Q: What does LDA on r2SCAN+rVV10 geometries give for a shorted FeCAP made of (001)-oriented Pca21 Hf₀.₅Zr₀.₅O₂ and W(110) electrodes (8 cation planes thick, ordered alloy, bcc W strained to fit the film, abrupt single-domain model, polarization counted from cubic fluorite, with Ti in place of all the outermost cations at its top interface, polarized away from the top interface) (remark: not checked against measurements)?
A: The change in the top electron barrier on going from the stoichiometric to the off-stoichiometric interface is 0.26 eV.